the study of adsorption in HSE06 (starting from r²SCAN+rVV10's structures) run on MoZnTeO₆ [P2₁2₁2], (001) face finished: HSE06-calculated hydrogen adsorption energy ΔE_H = -0.04 eV